DFT results

compound	symmetry	case	method	remark	distance from the Ar atom to its nearest neighbour, F (charge +1) [Å]
orthorhombic YF$_3$	#62	Ar interstitial	DD-RSH-CAM	the guest may have taken a host atom's site; this charge state isn't settled	2.58